Computed values

Formula; Symmetry; Case; Theory; Formation energy [eV/atom]; lab value
LiCa4C6N3; R3m; -; r2SCAN; -0.60; -
SbAs3O2S3; P21/m; -; r²SCAN+D4; -0.54; -
Li4NiN2; Immm; -; r2SCAN; -0.41; -
BaPbFe4O8; P312; -; r²SCAN+U; -1.79; -
ZrSnCl6; P31c; -; r2SCAN; -1.75; -
Eu2ZnN2; I4/mmm; -; r2SCAN; -0.92; -
Ca2PbI6; P42/m; -; r2SCAN; -1.48; -
KPt2B2; Fddd; -; PBE; -0.20; -
RhIrSi2; P21/m; no spin; r2SCAN; -0.80; -
NaCl-type mercury telluride; -; -; r²SCAN+rVV10; -0.07; HgTe (F-43m): formation enthalpy -7.6 kcal/mol (298 K)
Ag2TcI6; R-3; -; r²SCAN+rVV10; -0.24; -
Na2Ga2Se3; C2/m; -; r2SCAN; -1.02; -
TlTaB2O6; Pmn21; -; PBE; -2.38; -
Ba2Ni2GeP; Pnma; -; r²SCAN+rVV10; -0.78; -
Y2CoRu3Si4; P-4m2; -; r2SCAN; -0.90; -
RaTiO3; P63/mmc; -; r2SCAN; -3.20; -
RbInBr4; I41/a; -; r²SCAN+rVV10; -1.35; -
elpasolite Cs2KVF6; -; -; r2SCAN; -3.23; -
SrAcMnFeO6; F-43m; -; r²SCAN+U; -2.73; -
Cs4Cu4Fe3S8; I222; -; r2SCAN; -0.88; -
Th3NbSn5; P63/mcm; -; r2SCAN; -0.56; -
LiScS2; R-3m; -; r2SCAN; -2.03; -
Ba3Fe2RuO9; R-3m; -; r2SCAN; -2.20; -
BeHBO3; P1; -; r²SCAN0; -2.36; -
Rh2MnPb; Fm-3m; -; PBE; -0.07; -
HoInH; P4/mmm; -; r2SCAN; -0.34; -
Al3V5O12; P1; -; r²SCAN+U; -2.81; -
NbReO6; C2/m; -; r2SCAN; -2.16; -
Ca2Fe7O12; C2/m; -; r²SCAN+U; -1.93; -
IrOsO4; Cmmm; -; r2SCAN; -1.03; -
SrMnFeO4; Cc; -; r2SCAN; -2.19; -
MnGaAl; P4/nmm; -; r2SCAN; -0.18; -